DFT results

When the (101) surface plane of Cu15Mg8Ge8NbTe32 in I-4, no. 82 is calculated with r2SCAN+rVV10, the surface energy σ is 0.51 J m⁻².

We ran r²SCAN on the (110) surface plane of Sr2InNbO6 in I4/m, no. 87 and found that its surface energy σ is 1.20 J m⁻².

When the (111) surface of Sc5Ge2 in C2/c is calculated with r2SCAN+rVV10, the surface energy σ is 1.48 J m⁻².

When the (110) surface of NaGaGe2O6 in C2/c is calculated with r2SCAN+rVV10, the surface energy σ is 0.90 J m⁻².

When the (11-20) surface plane of MnIr3 in P63/mmc, no. 194 is calculated with r²SCAN, the surface energy σ is 2.66 J m⁻².

When the (100) surface plane of rocksalt vanadium(IV) carbide in Fm-3m, no. 225 is calculated with r²SCAN, the surface energy σ is 1.34 J m⁻². In the lab, VC (Fm-3m) shows a mean surface energy of 1.35 J/m².

We ran r2SCAN+rVV10 on the (100) surface plane of niobium(III) nitride in Fm-3m, no. 225 and found that its surface energy σ is 1.56 J m⁻².

When the (103) surface of CaAl4 in I4/mmm is calculated with r2SCAN+rVV10, the surface energy σ is 0.93 J m⁻².

We ran r²SCAN on the (11-20) surface of TlMo3Se3 in P63/m and found that its surface energy σ is 0.18 J m⁻².

We ran r²SCAN on the (210) surface plane of Sc2Ti2O7 in Fd-3m, no. 227 (remark: perhaps lowered by a distortion) and found that its surface energy σ is 1.18 J m⁻².

When the (0001) surface plane of Zr3Tc2Tl in P-3m1, no. 164 is calculated with r²SCAN, the surface energy σ is 1.51 J m⁻².

When the (001) surface plane of CaFe2O4-type BaGd2O4 is calculated with r²SCAN, the surface energy σ is 0.85 J m⁻².

When the (10-1) surface plane of LaSb3Se6 in P21/m, no. 11 is calculated with r²SCAN, the surface energy σ is 0.13 J m⁻².

When the (11-20) surface plane of Sm2(CN2)3 in R-3c, no. 167 is calculated with r2SCAN+rVV10, the surface energy σ is 0.73 J m⁻².

We ran GGA-PBEsol on the (2-1-16) surface plane of Zr4O in R-3, no. 148 and found that its surface energy σ is 1.89 J m⁻².

When the (010) surface plane of CsLaMgTe3 in Cmcm, no. 63 is calculated with r2SCAN+rVV10, the surface energy σ is 0.27 J m⁻².

We ran r2SCAN+rVV10 on the (001) surface of GeVTe6 in C2/m and found that its surface energy σ is 0.25 J m⁻².

We ran r²SCAN on the (10-1) surface plane of Ca2Mg2P3 in C2/m, no. 12 and found that its surface energy σ is 0.68 J m⁻².

When the (0001) surface of Ti3GaC2 in P63/mmc is calculated with r²SCAN, the surface energy σ is 2.24 J m⁻².

We ran r2SCAN+rVV10 on the (114) surface plane of niobium monoarsenide in I41md, no. 109 and found that its surface energy σ is 2.39 J m⁻².

We ran r²SCAN on the (40-3) surface plane of V4Al5 in C2/m, no. 12 and found that its surface energy σ is 1.87 J m⁻².

We ran RPBE on the (105) surface plane of Cu3Ag4 in I4/mmm, no. 139 and found that its surface energy σ is 0.78 J m⁻².

When the (100) surface plane of SrNb31N32 in Pm-3m, no. 221 is calculated with r²SCAN, the surface energy σ is 0.87 J m⁻².

When the (10-3) surface of NbSe3 in P21/m is calculated with r2SCAN+rVV10 (remark: perhaps lowered by a distortion), the surface energy σ is 0.28 J m⁻².